Q: What does HSE06 ΔSCF on r²SCAN geometries give for a Ga atom (neighbours O at 1.91, 1.93, 2.05, 2.10 and 2.12 Å; H at 1.76 Å; nearest metal Ga at 2.99 Å; 1.76 Å from the defect) at an O vacancy holding one H (charge -1; as H on metal; the missing O was bonded to 2 In and 1 Ga; nearest metals Zn at 1.5 Å, In at 1.9 Å, Zn at 2.1 Å, Zn at 2.6 Å and Ga at 3.0 Å) in amorphous InGaZnO4 quenched at 270 K/ps (remark: not checked against measurements; a learned potential made the glass; metals trap two of the electrons, and in HSE06 such forms are almost never as stable as charge +1; includes a lasting rearrangement of the glass; without the cell's charged background, about 0.2 eV higher per unit of positive charge)?
A: The Ga 2p core-level shift (CLS) from the mean Ga binding energy in the pristine film is 0.01 eV.